DFT results

Task: estimate the r2SCAN meta-GGA result for zircon (ZrSiO4).
Answer: highest phonon frequency 1108 cm-1, highest longitudinal phonon frequency at gamma 1100 cm-1, mean phonon frequency 477 cm-1, Debye temperature of the mean phonon frequency 915 K, widest phonon gap 194 cm-1 and zero point energy 88.7 meV/atom
Measurements on it find a Debye temperature of 725 K (zircon, derived from elastic constants).

Q: What does r2SCAN meta-GGA give for AlCa3P3 (Cmce)?
A: The highest phonon frequency is 447 cm-1, the highest longitudinal phonon frequency at gamma is 447 cm-1, the mean phonon frequency is 216 cm-1, the Debye temperature of the mean phonon frequency is 415 K, the widest phonon gap is 33 cm-1 and the zero point energy is 40.2 meV/atom.

Q: What does r2SCAN meta-GGA give for BeCu2GeSe4 (I-42m) (remark: may be too low, without LO-TO splitting)?
A: The highest phonon frequency is 495 cm-1.

Q: What does r2SCAN meta-GGA give for Al5CuSe8 (C2)?
A: The highest phonon frequency is 426 cm-1, the highest longitudinal phonon frequency at gamma is 426 cm-1, the mean phonon frequency is 204 cm-1, the Debye temperature of the mean phonon frequency is 391 K, the widest phonon gap is 65 cm-1 and the zero point energy is 37.9 meV/atom.

Task: estimate the r2SCAN meta-GGA result for SrAu2S4O16 (Fddd).
Answer: highest phonon frequency 1376 cm-1, mean phonon frequency 495 cm-1, Debye temperature of the mean phonon frequency 949 K, widest phonon gap 148 cm-1, zero point energy 92.0 meV/atom and isochoric specific heat at 298 K 0.429 J/(g K)

Task: estimate the r2SCAN meta-GGA result for CsCl-type AuCs.
Answer: highest phonon frequency 74 cm-1, highest longitudinal phonon frequency at gamma 74 cm-1, mean phonon frequency 44 cm-1, Debye temperature of the mean phonon frequency 85 K, widest phonon gap 0 cm-1 and zero point energy 8.2 meV/atom
Experimentally, it has a Debye temperature of 72 K (CsCl type, 4.2 K, from recoil-free fraction relative to metallic Au, at 1 bar, 197Au Mössbauer spectroscopy).

Q: What does r²SCAN+rVV10 give for monoclinic GeAs?
A: The highest phonon frequency is 310 cm-1, the mean phonon frequency is 179 cm-1, the Debye temperature of the mean phonon frequency is 343 K, the widest phonon gap is 13 cm-1, the zero point energy is 33.3 meV/atom and the isochoric specific heat at 298 K is 0.314 J/(g K).

Q: What does r2SCAN meta-GGA give for MgAgF3 (Pnma)?
A: The highest phonon frequency is 565 cm-1, the highest longitudinal phonon frequency at gamma is 565 cm-1, the mean phonon frequency is 248 cm-1, the Debye temperature of the mean phonon frequency is 476 K, the widest phonon gap is 0 cm-1 and the zero point energy is 46.1 meV/atom.

Task: estimate the r2SCAN meta-GGA result for RuLu3O7 (Amm2).
Answer: highest phonon frequency 839 cm-1, mean phonon frequency 332 cm-1, Debye temperature of the mean phonon frequency 637 K, widest phonon gap 11 cm-1, zero point energy 61.8 meV/atom and isochoric specific heat at 298 K 0.292 J/(g K)

Q: What does r²SCAN+rVV10 give for Au2BaSiSe4 (I222)?
A: The highest phonon frequency is 427 cm-1, the highest longitudinal phonon frequency at gamma is 421 cm-1, the mean phonon frequency is 146 cm-1, the Debye temperature of the mean phonon frequency is 280 K, the widest phonon gap is 154 cm-1 and the zero point energy is 27.1 meV/atom.

Task: estimate the r2SCAN meta-GGA result for ZnIn2SnP4 (I-42m).
Answer: highest phonon frequency 354 cm-1, mean phonon frequency 212 cm-1, Debye temperature of the mean phonon frequency 407 K, widest phonon gap 106 cm-1, zero point energy 39.4 meV/atom and isochoric specific heat at 298 K 0.334 J/(g K)

Task: estimate the r2SCAN meta-GGA result for La3BeScS7 (P63).
Answer: highest phonon frequency 521 cm-1, highest longitudinal phonon frequency at gamma 518 cm-1, mean phonon frequency 214 cm-1, Debye temperature of the mean phonon frequency 410 K, widest phonon gap 78 cm-1 and zero point energy 39.7 meV/atom

Task: estimate the r²SCAN+rVV10 result for AlInSrTe4 (P4/nbm).
Answer: highest phonon frequency 334 cm-1, highest longitudinal phonon frequency at gamma 334 cm-1, mean phonon frequency 124 cm-1, Debye temperature of the mean phonon frequency 239 K, widest phonon gap 91 cm-1 and zero point energy 23.1 meV/atom

Task: estimate the r2SCAN meta-GGA result for AlCs3O3 (P21/c).
Answer: highest phonon frequency 780 cm-1, highest longitudinal phonon frequency at gamma 780 cm-1, mean phonon frequency 248 cm-1, Debye temperature of the mean phonon frequency 475 K, widest phonon gap 81 cm-1 and zero point energy 46.0 meV/atom

Task: estimate the r2SCAN meta-GGA result for Zr3ScF15 (R-3c).
Answer: highest phonon frequency 651 cm-1, highest longitudinal phonon frequency at gamma 651 cm-1, mean phonon frequency 300 cm-1, Debye temperature of the mean phonon frequency 575 K, widest phonon gap 54 cm-1 and zero point energy 55.7 meV/atom

Task: estimate the r2SCAN meta-GGA result for CrN2 (P-6m2).
Answer: highest phonon frequency 1157 cm-1, mean phonon frequency 605 cm-1, Debye temperature of the mean phonon frequency 1161 K, widest phonon gap 219 cm-1, zero point energy 112.6 meV/atom and isochoric specific heat at 298 K 0.500 J/(g K)

Task: estimate the r²SCAN+rVV10 result for In2AgPSe2 (I-4m2).
Answer: highest phonon frequency 331 cm-1 and highest longitudinal phonon frequency at gamma 329 cm-1

Task: estimate the r2SCAN meta-GGA result for Co2Mn (P-3m1).
Answer: highest phonon frequency 351 cm-1, mean phonon frequency 213 cm-1, Debye temperature of the mean phonon frequency 408 K, widest phonon gap 0 cm-1, zero point energy 39.6 meV/atom and isochoric specific heat at 298 K 0.395 J/(g K)

Task: estimate the r2SCAN meta-GGA result for B1 HoN.
Answer: highest phonon frequency 583 cm-1, highest longitudinal phonon frequency at gamma 534 cm-1, mean phonon frequency 278 cm-1, Debye temperature of the mean phonon frequency 533 K, widest phonon gap 0 cm-1 and zero point energy 51.6 meV/atom

Task: estimate the r²SCAN+rVV10 result for BaAsF (Cmcm).
Answer: highest phonon frequency 278 cm-1, mean phonon frequency 148 cm-1, Debye temperature of the mean phonon frequency 284 K, widest phonon gap 0 cm-1, zero point energy 27.5 meV/atom and isochoric specific heat at 298 K 0.307 J/(g K)

Q: What does r²SCAN+U give for V2Gd2O7 (Fd-3m) (remark: has imaginary modes; may be too low, without LO-TO splitting)?
A: The highest phonon frequency is 744 cm-1.

Q: What does r²SCAN+U give for Ag3CrF7 (Cm) (remark: may be too low, without LO-TO splitting)?
A: The highest phonon frequency is 533 cm-1.

Q: What does r²SCAN+rVV10 give for MgInF3 (C2/m)?
A: The highest phonon frequency is 599 cm-1, the highest longitudinal phonon frequency at gamma is 599 cm-1, the mean phonon frequency is 249 cm-1, the Debye temperature of the mean phonon frequency is 477 K, the widest phonon gap is 10 cm-1 and the zero point energy is 46.3 meV/atom.

Task: estimate the r²SCAN+U result for CsCoCl3·2H2O (Pcca).
Answer: highest phonon frequency 3556 cm-1, highest longitudinal phonon frequency at gamma 3556 cm-1, mean phonon frequency 738 cm-1, Debye temperature of the mean phonon frequency 1416 K, widest phonon gap 1783 cm-1 and zero point energy 137.3 meV/atom

Q: What does r2SCAN meta-GGA give for GdY3V4O16 (C222)?
A: The highest phonon frequency is 966 cm-1, the highest longitudinal phonon frequency at gamma is 955 cm-1, the mean phonon frequency is 387 cm-1, the Debye temperature of the mean phonon frequency is 743 K, the widest phonon gap is 265 cm-1 and the zero point energy is 72.1 meV/atom.

Task: estimate the r²SCAN+rVV10 result for Sc2Te3 (Immm) (remark: may be too low, without LO-TO splitting).
Answer: highest phonon frequency 260 cm-1

Q: What does r²SCAN+rVV10 give for CrHgPb2O6 (P-1)?
A: The highest phonon frequency is 943 cm-1, the highest longitudinal phonon frequency at gamma is 943 cm-1, the mean phonon frequency is 309 cm-1, the Debye temperature of the mean phonon frequency is 593 K, the widest phonon gap is 199 cm-1 and the zero point energy is 57.5 meV/atom.

Task: estimate the r2SCAN meta-GGA result for CuNbP2O8 (P21/m).
Answer: highest phonon frequency 1282 cm-1, highest longitudinal phonon frequency at gamma 1282 cm-1, mean phonon frequency 477 cm-1, Debye temperature of the mean phonon frequency 915 K, widest phonon gap 248 cm-1 and zero point energy 88.7 meV/atom

Q: What does r²SCAN+rVV10 give for AuBa2P (Fm-3m)?
A: The highest phonon frequency is 214 cm-1, the highest longitudinal phonon frequency at gamma is 213 cm-1, the mean phonon frequency is 92 cm-1, the Debye temperature of the mean phonon frequency is 176 K, the widest phonon gap is 25 cm-1 and the zero point energy is 17.1 meV/atom.

Q: What does r2SCAN meta-GGA give for Pt2La2O7 (Fd-3m)?
A: The highest phonon frequency is 621 cm-1, the highest longitudinal phonon frequency at gamma is 614 cm-1, the mean phonon frequency is 338 cm-1, the Debye temperature of the mean phonon frequency is 648 K, the widest phonon gap is 55 cm-1 and the zero point energy is 62.8 meV/atom.

Q: What does r²SCAN+U give for delafossite CrAgO2?
A: The highest phonon frequency is 679 cm-1, the highest longitudinal phonon frequency at gamma is 679 cm-1, the mean phonon frequency is 356 cm-1, the Debye temperature of the mean phonon frequency is 683 K, the widest phonon gap is 0 cm-1 and the zero point energy is 66.2 meV/atom.

Q: What does r2SCAN meta-GGA give for NiAs-type MnAs?
A: The highest phonon frequency is 269 cm-1, the mean phonon frequency is 162 cm-1, the Debye temperature of the mean phonon frequency is 311 K, the widest phonon gap is 0 cm-1, the zero point energy is 30.2 meV/atom and the isochoric specific heat at 298 K is 0.363 J/(g K).